GeSe2 (Pa-3)
functional: HSE
wavenumber of the lowest-lying optical phonon at the Brillouin zone centre (negative if imaginary): -78.39 1/cm

spinel Ni2GeO4
functional: HSE12s
wavenumber of the lowest-lying optical phonon at the Brillouin zone centre (negative if imaginary): 171.3 1/cm

InGa5B2Sb8 (R3m), -3% uniaxial strain along [11-20]
functional: GGA-PBEsol
wavenumber of the lowest-lying optical phonon at the Brillouin zone centre (negative if imaginary): 21.98 1/cm

Ga2GeSe (I-42d), at a pressure of 4 GPa
functional: MACE-MPA-0+D3(BJ) (machine-learned potential)
wavenumber of the lowest-lying optical phonon at the Brillouin zone centre (negative if imaginary): 32.13 1/cm